Computed values

G0W0@ωB97X-D3(BJ)//ωB97X-D3(BJ) predicts that gaseous WCl5(OH2) (name: aquapentachlorotungsten) (remark: not checked against measurements) has a binding energy of occupied level 13, counted from the highest, with levels of like energy grouped of 13.8 eV, a binding energy of occupied level 14, counted from the highest, with levels of like energy grouped of 14.2 eV, a binding energy of occupied level 15, counted from the highest, with levels of like energy grouped of 14.9 eV, a binding energy of occupied level 16, counted from the highest, with levels of like energy grouped of 15.7 eV, a binding energy of occupied level 17, counted from the highest, with levels of like energy grouped of 17.8 eV and a binding energy of occupied level 18, counted from the highest, with levels of like energy grouped of 21.2 eV.
PBE0-D3(BJ)/SMD//B3LYP-D4 with no outer waters gives the aqueous conversion of [WO2(C2HO4)(C2O4)(OH)]²⁻ (distorted octahedral, singlet, ligand bound by 3 carboxyl O, protonated at carboxyl O) to [WO2(C2O4)2]²⁻ (octahedral, singlet, ligand bound by 4 carboxyl O) (balanced by liquid water; ligand, in any protonation state: oxalate) (remark: not checked against measurements) a standard Gibbs energy difference (products − reactants) at 25 °C of -19.8 kJ mol⁻¹.